amorphous InGaZnO4 with a low mass density of 4.75 g cm⁻³, In atom (bonded to 5 O; 3.15 Å from the defect) at interstitial H (charge -1; as a hydroxyl; nearest metals Ga at 2.5 Å, Zn at 2.7 Å, In at 2.8 Å, In at 3.1 Å and In at 3.1 Å) by r2SCAN meta-GGA (remark: not checked against measurements; a learned potential made the glass; metals trap two of the electrons, and in HSE06 such forms are almost never as stable as charge +1; includes a lasting rearrangement of the glass; without the cell's charged background, about 0.2 eV higher per unit of positive charge; with the core hole its sign may differ) => initial-state chemical shift of the In 1s binding energy from its mean in the defect-free film 0.36 eV, initial-state contribution to the In 1s binding energy shift, referenced to the same atom with no defect present 0.37 eV
α-cristobalite SiO2(101) with 4.9 single silanols per nm², Al atom (in C2H6Al; bonded to 2 C, and to O of the surface) of the adsorbed product of the step O-SiMe3* + Al2Me6 → O-Al2Me5* + SiMe4 (earlier: SiMe3(NMe2) binds at O-H and loses NMe2 as HNMe2), coverage 0.61 per nm² by r2SCAN+rVV10 (remark: the product may have lower forms) => minimum Al–C bond length 1.95 Å, length of the longest aluminum–carbon bond 1.96 Å, bond length between adsorbate Al and surface O 1.74 Å, vertical distance above the highest heavy atom of the adsorbate-free surface 1.3 Å
Ru (0001), bare, inhibitor layer of p-toluidine (bound by toluidine → C7H8N* + ½ H2), A = 1.57 nm² per cell by RPBE//r2SCAN+rVV10 (remark: r2SCAN+rVV10 missed its lab check on layers' densities and losses) => saturation density of molecules, until sites are exhausted or further molecules bind over 2.0 eV more weakly than the first 2.5 molecules per nm²